DFT results

r2SCAN predicts that VWNi₈ (#47) (1/1 SL) has a ρ_calc of 10.42 g/cm3, a mean nearest-neighbor separation of 2.460 Å, a lattice parameter a of 2.539 Å, a cell length b of 3.541 Å, a c of 12.48 Å and an average distance from V to its 12 nearest neighbors of 2.505 Å.

PET-OMat-S (machine-learned potential) gives NbMoN2 (P63/mmc) a volume of 10.6 A^3/atom.

HSE06 predicts that CdHgSe₂ (#123) (3/3 SL) has a DOS near E_F (about ±0.4 eV) of 0.279 states/eV per atom.

HISS gives AgAu (#51) (1/1 SL) a computed E_gap of 0.00 eV.

BEEF-vdW predicts that Hf₂Ta₂InGa (#10) (1/1 SL) (remark: doubtful: it includes the strain energy of another functional's geometry) has a ΔE_f of -0.05 eV per atom.

AM05 gives SrNiCuSi (P63mc) (remark: doubtful: it includes the strain energy of another functional's geometry) a ΔE_f of -0.40 eV per atom.

optB88-vdW gives LuGe (Cmcm) a volume of 21.6 A^3/atom.

r2SCAN gives L11 PtAg a volume of 16.1 A^3/atom.